Calculated properties

- atomic boron incorporated interstitially just below the (110)-oriented Rh surface, 1.6 B atoms/nm², most stable site 2.15 to 4.3 Å deep: r2SCAN+rVV10 on rescaled rev-vdW-DF2 geometries (remark: the same calculation in rev-vdW-DF2 missed its lab check on pure metals) E_abs = E(host + B) − E(host) − [E(BH3, gas) − 3/2 E(H2, gas)] -1.07 eV, ΔE vs. B(ads) 0.83 eV